First-principles data

[LAK on r2SCAN geometries] amorphous InGaZnO4 (cooled at 3 K/ps), O atom (bonded to 2 In and 1 Ga; 3.68 Å from the defect) at interstitial H (charge -1; as a hydroxyl; nearest metals Ga at 2.4 Å, In at 2.7 Å, Ga at 2.7 Å, In at 2.9 Å and Ga at 3.2 Å) (remark: such values missed their lab check; a learned potential made the glass; it may ionize in a larger cell; metals trap two of the electrons, and in HSE06 such forms are almost never as stable as charge +1): quadrupole coupling C_Q of ¹⁷O = 4.32 MHz